DFT results

Formula  Symmetry  Method  Lowest optical phonon at the zone centre (negative if imaginary) [cm⁻¹]
Sc₅Bi₄S  I4/mmm, tetragonal  SevenNet-0 (machine-learned potential)  -99.92
CrCo5  Cmmm  MACE-MPA-0 (machine-learned potential)  150.6